DFT results

1. diamond cubic Si, Cr interstitial adjacent to a substitutional Al impurity, charge +1, spin 2, about Cs symmetry, nucleus: Si with 4 Si at 2.33 to 2.36 Å, 4.88 Å from the atom with the most spin: HSE06 hybrid DFT (remark: the isotropic part lacks core polarization) ²⁹Si isotropic hyperfine coupling constant -6.12 MHz, ²⁹Si anisotropic hyperfine parameter b (with A∥ = a + 2b) -0.63 MHz